Compound & System & Method & Remark & Energy relative to the bulk β (C2/m) phase and free H2O at 0 K [meV per cation] \\
\hline
(001)-oriented freestanding β-Ga$_{2}$O$_{3}$ (C2/m) film 6 cation layers thick & indexed on a 12.2 × 3.0 × 5.8 Å cell, 2×1 cell, with 4 H2O taken up on each face per 37 Å² cell & PBEsol on r2SCAN+rVV10 geometries & not checked against measurements & -178.1 \\